- AgBrCl2Tl2 (P1): Meep, on r²SCAN with the gap of HSE06 wire grid polarizer contrast ratio at 193 nm 36.1 dB, wire-grid polarizer transmittance at 193 nm 26 %
- CoO4PbSi (P63), temperature: 300: Boltzmann equation in PET-OMat, on a structure that the potential relaxed and DFT didn't orientationally averaged κph at room temperature from the BTE with MLIP force constants 0.59 W/(m·K), largest principal value of the lattice thermal conductivity tensor at room temperature (machine learning interatomic potential, phonon BTE) 0.68 W/(m·K), κL along the lowest-κ direction at room temperature (MLIP, BTE) 0.54 W/(m·K), highest-to-lowest directional ratio of lattice thermal conductivity κl at room temperature obtained by solving the BTE with a machine learning potential (MLP) 1.25, MLIP-BTE average κ_lat at room temperature with no isotope scattering 0.59 W/(m·K), average fractional linewidth Γ/ω at room temperature from the phonon BTE with an ML potential 7.79 %
- BiMg3N (P63/mmc): r²SCAN with the gap of HSE06, with independent particles k_film(365 nm) 2.40, film refractive index at 365 nm 3.89
- HLaN2Si (Pca21): PBEsol density ρ 5.34 g/cm3, energy above the lowest-energy combination of other phases -8 meV per atom